DFT results

With DFT-r2SCAN, we obtain for an In atom (bonded to 6 O; 3.91 Å from the defect) at an O vacancy holding one H (charge -1; as H on metal; the missing O was bonded to 2 In, 1 Ga and 1 Zn; nearest metals Ga at 2.0 Å, In at 2.2 Å, In at 2.2 Å, Zn at 2.3 Å and In at 3.4 Å) in amorphous indium gallium zinc oxide with an atomic ratio of In:Ga:Zn = 5:1:3 (remark: such values missed their lab check, which had only other elements; a learned potential made the glass; it may ionize in a larger cell; metals trap two of the electrons, and in HSE06 such forms are almost never as stable as charge +1) a ¹¹⁵In quadrupolar coupling constant C_Q of -87 MHz and a quadrupole asymmetry parameter η of 0.05.
Calculations on the reaction AlH(CH3)2Cl* + ScCl2* → Al(CH3)2Cl* + ScHCl2* on Al/Sc-terminated Al3Sc(111) with rev-vdW-DF2 (remark: this method missed its lab check; the barrier may be too low, as DFT didn't follow the whole path; a lower minimum lies just before the saddle; the top lies below the separated reactants or products) yield an Ea relative to separately adsorbed reactants of -0.15 eV.
With transition-state theory on r²SCAN+rVV10, we obtain for (cyclopentadienyl)tris(dimethylamido)hafnium adsorbed on a full inhibitor layer of thiophene (bound by thiophene → C4H4S*; 2.7 per nm²), less one molecule per cell, on pristine W(110) (1.48 nm² cell) (remark: not checked against measurements; with estimated vibrations) an Arrhenius activation energy of molecular desorption at 250 °C of 0.98 eV, a log10 A (s⁻¹), molecular desorption, 250 °C of 19.1, a 150 °C rate constant for desorption as the intact molecule, as log10(k/s⁻¹) of 7.4, a 250 °C rate constant for desorption as the intact molecule, as log10(k/s⁻¹) of 9.7 and a 350 °C rate constant for desorption as the intact molecule, as log10(k/s⁻¹) of 11.2.
With DFT-HSE06, we obtain for a-Al2O3/a-InGa3Zn2O8 interface with a nearby oxygen vacancy (4.0 Å into the amorphous Al2O3 from interface 2, at a site bonded to 3 Al, Fermi level at the VBM of amorphous InGa3Zn2O8, against O2 molecules) (remark: one site in one model; not checked against measurements) an E_form(q = +1) of 3.26 eV and an E_form(q = 0) of 6.05 eV.
With optB88-vdW//rev-vdW-DF2, we obtain for the reaction Ta(NH2)F2* → Ta(NH2)F* + F* on N-terminated ε-TaN(10-11) (remark: this method puts whole depositions too far uphill) a ΔrE for separately adsorbed species of -0.34 eV.
Calculations on the gas-phase dissociative electron attachment e⁻ + SiH2(OtBu) → SiH2⁻ + OtBu with PBE0-D3(BJ)//ωB97X-D3(BJ) (remark: not checked against measurements) yield a thermodynamic threshold energy at 0 K of 2.56 eV.
With ωB97M-V/SMD//B3LYP-D4, we obtain for TS2 (aqueous Si–O cleavage by OH⁻, Si(OH)F2-OSi(OH)3 cluster model of SiO2) (3 further explicit waters, etchant at 1 mol/L, associative path; at this point: Si-O breaks) a Si-O Wiberg bond order (bond to the leaving group) of 0.13, an intrinsic atomic orbital (IAO) charge on the Si center of 2.01 e and an IAO charge on the leaving O of -1.05 e.
With HSE06 (relaxed in HSE06), we obtain for F interstitial in 1:3:2 (In:Ga:Zn) amorphous In-Ga-Zn oxide (at a site where it rests at charge -1 as a fluoride ion, with F bonded to Ga at 1.98 Å, In at 2.37 Å, Fermi level at the conduction band minimum, against ½F2) (remark: a learned potential made the glass; not checked against measurements; one site in one model) an E_form, charge state -1 of -2.97 eV.
With ωB97M-V//ωB97X-D3(BJ), we obtain for the gas-phase dissociative ionization e⁻ + SiF2(OH) → SiF2⁺ + OH + 2 e⁻ (remark: not checked against measurements) a thermodynamic threshold energy at 0 K of 13.98 eV.
With DFT-PBEsol, we obtain for the vacancy-mediated Ti self-diffusion jump in Al2Ti (Cmmm) (3.99 Å jump with fractional vector 0, 0, 1, with the a axis shorter than b) (remark: not checked against measurements) a migration barrier of 5.49 eV.
With r²SCAN+rVV10, we obtain for wurtzite AlN with 27.1% Sc on the cation sublattice ((0001) film at +1% biaxial strain, one quasi-random Al35Sc13N48 cell, lowest unconstrained path found for polarization reversal in 48 formula units) a transition-state cell volume normalised by the number of cation sites of 22.83 Å³, a c/a at the transition state of 1.521 and a computed band gap Eg (at the transition state) of 3.16 eV.
Calculations on the gas-phase dissociative ionization e⁻ + V(NMe2) → V⁺ + NMe2 + 2 e⁻ with r²SCAN-D4//ωB97X-D3(BJ) (remark: not checked against measurements) yield a thermodynamic threshold energy at 0 K of 9.87 eV.